Simulation summary

reaction Al(acac)(CH3)* → Al(CH3)* + acac* on Ru(0001), acac: acetylacetonate
functional: harmonic transition-state theory on r²SCAN+rVV10//rev-vdW-DF2
remark: the same calculation in rev-vdW-DF2 missed its lab check on barriers
log10 of the forward rate constant in s⁻¹ (200 °C): 2.3
log10 of the forward rate constant in s⁻¹ (300 °C): 4.3
log10 of the forward rate constant in s⁻¹ (400 °C): 5.7
log10 of the backward rate constant in s⁻¹ (300 °C, per site at unit coverages): 11.6

loss of one H atom from adsorbed HCO to the Mo(110) surface, leaving CO* and H*
functional: harmonic transition-state theory on r²SCAN+rVV10//rev-vdW-DF2
remark: the same calculation in rev-vdW-DF2 missed its lab check on barriers
log10 of the forward rate constant in s⁻¹ (200 °C): 7.3
log10 of the forward rate constant in s⁻¹ (300 °C): 8.4
log10 of the forward rate constant in s⁻¹ (400 °C): 9.2
log10 of the backward rate constant in s⁻¹ (300 °C, per site at unit coverages): 5.3